Simulation summary

DD-PBE0 on HSE06 geometries run on 3C-SiC (F-43m), O on C's site next to a vacancy of Si, 3C polytype, charge -1, spin 1/2, about Cs symmetry, nucleus: C with 3 Si at 1.78 to 1.80 Å, 3.31 Å from the atom with the most spin, mean of 2 alike finished: A_iso(¹³C) = 26.4 MHz, axial component b of the carbon-13 hyperfine tensor (A∥ = a + 2b) = 7.16 MHz, integrated spin magnetization in the atom's Voronoi volume = 0.078 electrons